When S at the P position (S_P) (next to 1 Al, 2 Ga and 1 In) in indium gallium aluminum phosphide (InGa₄Al₃P₈) (P4̄2m, no. 111) (1 out of 16) is calculated with LDA (remark: doubtful: it includes the strain energy of another functional's geometry), the energy of substitution is 0.07 eV.
We ran GGA-PBEsol on Cd substituting for Zn in Cu2ZnSiSTe3 (Cm) (1 in 4) and found that its energy of substitution is 0.10 eV.
We ran rev-vdW-DF2 on Y at the La position (Y_La) (9-fold site) in lanthanum platinum germanide (La₂Pt₂Ge₃) (P2₁/m, no. 11) (1 out of 8) (remark: doubtful: it includes the strain energy of another functional's geometry) and found that its energy of substitution is 0.46 eV.
We ran r²SCAN+SOC on Pb substituting for Al (site 1 of 3) in Ni4AuAl3 (P4/mmm) (1 in 12) and found that its energy of substitution is 3.34 eV.